DFT results

- Mn6GeSi (P4/mmm): r²SCAN mean interband ε2 from 800 to 2500 nm 46
- Cu2Ga2Sc3 (Immm, no. 71): r²SCAN electrons per atom (filled shells, Ga 4p) 2.8, band centre from the Fermi level (filled shells, Ga 4p) -2.23 eV
- CuLiO9P3 (P2_12_12_1, no. 19): r²SCAN magnetic moment 0.00 μB per atom
- Mo2Rh4Pt3 (C2/m): r²SCAN unscreened plasma energy of free electrons 4.31 eV, least unscreened plasma energy over polarisations 3.41 eV, plasmonic quality −ε1/ε2 at 633 nm 0.39, sunlight absorbed by an opaque piece 26 %, daylight through a 10 nm film 9 %, width of hyperbolic range 0.00 eV
- K3O7Si2Tb (P6_3/mcm, no. 193): r²SCAN shear modulus 49.6 GPa, Young's modulus 127 GPa, Poisson ratio 0.28, density 3.63 g/cm³, hydrostatic bulk modulus 96.0 GPa, universal anisotropy index 0.03
- BaPdZnGe2 (I-4m2): r²SCAN field gradient Vzz (Ge) 7.96 ×10²¹ V/m², field gradient's asymmetry (Ge) 0.08, quadrupole coupling size (Ge) 37.7 MHz, highest NQR line (Ge) 6.28 MHz
- Br6K2LiRh (P-3m1, no. 164): r2SCAN+rVV10 shifted to the HSE06 gap onset of direct absorption at 1 per μm 3.07 eV, calculated onset above band gap 0.24 eV, onset of direct absorption at 10 per μm 3.74 eV, direct absorption at 589 nm 0.00 per μm, efficiency of an ideal solar cell 0.5 μm thick by direct absorption 3.8 %
- Mg6CuAg5 (Cmmm): r²SCAN reflectance (450 nm) 83 %, reflectance (550 nm) 79 %, reflectance (633 nm) 66 %, reflectance (650 nm) 66 %
- Ga2GeSe6 (C2/c, no. 15): r2SCAN+rVV10 electron effective mass 1.20 electron masses
- Sn2TaTi5 (P-4m2, no. 115): r²SCAN formation energy -0.29 eV per atom
- AgAl3Au4La2 (P-4m2, no. 115): r²SCAN unscreened plasma energy of free electrons 4.22 eV, least unscreened plasma energy over polarisations 2.95 eV, lowest plasmon 11.22 eV, plasmonic quality −ε1/ε2 at 633 nm 0.44, sunlight absorbed by an opaque piece 36 %, daylight through a 10 nm film 33 %
- B2Ta3 (P4/mbm, no. 127): r²SCAN mean Bader charge (Ta) 0.91 e, mean Bader charge (B) -1.37 e
- Cs3Np3Se8Sn (R-3m, no. 166): r2SCAN+rVV10 formation energy -1.52 eV per atom
- Ba3CaNp2O9 (C2, no. 5): r2SCAN+U magnetic moment 0.00 μB per atom
- SiTaW (Pnma, no. 62): r²SCAN absorption of a small sphere in water (400 to 700 nm) 12 μm²/μm³, absorption of a small sphere in water (700 to 1350 nm) 5.3 μm²/μm³
- Li4BeH6 (Cc): r²SCAN mean Bader charge (Li) 0.88 e, mean Bader charge (Be) 1.62 e, mean Bader charge (H) -0.86 e
- CuLaRuY (F-43m, no. 216): r²SCAN elastic constant (C11) 127 GPa, elastic constant (C12) 64.7 GPa, elastic constant (C44) 21.3 GPa
- BaGeO3 (P2_12_12_1, no. 19): r²SCAN quadrupole coupling size (Ge) 56.3 MHz, highest NQR line (Ge) 8.84 MHz
- K3AuSe2 (R-3c): HSE06 calculated band gap 3.14 eV
- Al7CuLa2 (P4mm, no. 99): r²SCAN wavelength (dip in reflectance) 480 nm, reflectance (dip in reflectance) 57 %
- NbS2Se4Ta2 (P3m1, no. 156): r2SCAN+rVV10 states at Fermi level with spin-orbit coupling 0.51 per eV per atom
- Al6Mo (Cmcm, no. 63): r²SCAN unscreened plasma energy of free electrons 3.33 eV, least unscreened plasma energy over polarisations 3.01 eV, lowest plasmon 17.39 eV, sunlight absorbed by an opaque piece 46 %, daylight through a 10 nm film 15 %, width of hyperbolic range 0.00 eV
- Ag2F8Sn (C2/m, no. 12): r²SCAN electrons per atom (filled shells, Ag 4d) 9.3, band centre from the valence band top (filled shells, Ag 4d) -2.22 eV, electrons per atom (filled shells, Sn 5s) 0.5, band centre from the valence band top (filled shells, Sn 5s) -7.31 eV, electrons per atom (filled shells, Sn 5p) 0.6, band centre from the valence band top (filled shells, Sn 5p) -4.77 eV
- I8Li6Zn (Fm-3m, no. 225): r2SCAN+rVV10 shifted to the HSE06 gap onset of direct absorption at 10 per μm 4.69 eV, direct absorption at 589 nm 0.00 per μm, efficiency of an ideal solar cell 0.5 μm thick by direct absorption 2.4 %